DFT results

crystal  symmetry  system  theory  remark  mean electron mass [m_e]
Sr4Bi2O  I4/mmm  -  DFT-PBEsol  -  0.18
CrSc2H6  Fm-3m, #225  -  r2SCAN+rVV10  -  0.60
TaYN2O  Pmc21, #26  -  r2SCAN+D3(BJ)  doubtful  1.01
GaInSSe  P2/m, #10  -  HISS  doubtful  0.34
C3NH5Br  P-1  sheet, 1 layer  HISS  doubtful  1.87
Ga3In5Te4Se4  Cm, #8  isolated sheet, 1-layer-thick film  DFT (LDA)  -  0.32
Mo4Mg3CaO16  C2, #5  -  TM  -  3.02
HgCd4SeTe4  Cm, #8  -  HISS  -  0.09
MgRbSb  P4/nmm, #129  -  r2SCAN+D3(BJ)  -  0.29
Cs2PoCl2Br4  I4/mmm  -  HISS+SOC  -  1.56
AsSe2  C2/m  sheet, 3 layers  rVV10  -  0.26
MgAg2GeO4  I-4  -  DFT-r2SCAN  -  0.30
Mg2SbPO6  Cmcm, #63  -  SOGGA11  -  1.14
InK4Br2Cl3  C2/m, #12  -  DFT-PBEsol  doubtful  0.63
Mo4S5Se2Te  Pm, #6  isolated sheet, 2L  HISS  -  0.44
SnLiRbBrCl5  P1, #1  -  DFT-r2SCAN  -  1.05